Computed values

formula  space group  system  theory  formation energy calculated with the BEEF-vdW functional [eV/atom]  BEEF-vdW ensemble standard deviation of the formation energy [eV/atom]  ensemble error estimate for the energy with respect to the mixture of competing phases [meV/atom]  ensemble fraction with E < E(competing-phase mixture) [%]
Ga4 Ta1 Zr1  C2/m, No. 12  compare: mixture  BEEF-vdW  -0.321  0.120  7  0.00